First-principles data

We ran GFN1-xTB (tight binding) on Ge<sub>4</sub>Si<sub>3</sub>C (space group Cm) (-3.6% biaxial strain in the (001) plane, other dimensions held) and found that its N(E) within ~0.2 eV of E<sub>F</sub> is 0.186 states/eV per atom, its E<sub>strain</sub> is 32.52 meV per atom and its average in-plane normal stress (+ tensile, − compressive) is -7.463 GPa.
When Ag3Au3Sn2 (space group R3m) is calculated with PW91, the N(E) within ~0.2 eV of E<sub>F</sub> is 0.293 states/eV per atom.
When atokite (Pd<sub>3</sub>Sn) (on the lattice of Pd3Ga) is calculated with DFT (PBEsol) (remark: doubtful), the N(E) within ~0.2 eV of E<sub>F</sub> is 0.224 states/eV per atom.
We ran DFT (PBEsol) on FePtPdNi (space group Pmmm) (-2.4% biaxial strain in the (100) plane) and found that its N(E) within ~0.2 eV of E<sub>F</sub> is 0.900 states/eV per atom, its spin polarization P close to the Fermi level is -55.66 %, its maximum atom-resolved spin moment is 3.087 Bohr magnetons, its E<sub>strain</sub> is 13.42 meV per atom and its average in-plane normal stress (+ tensile, − compressive) is -7.195 GPa.